Calculated properties

compound	space group	case	experiment	method	computed smallest direct gap [eV]
TiO₂	P4₂/nmc	on the lattice of ZrO2	unstrained TiO2 (anatase, I41/amd): smallest direct gap 3.5 eV	HSE06	3.528
YTaBr₂Cl₆	P1	+0.5% uniaxial strain along [001]	-	HSE06@PBE	3.090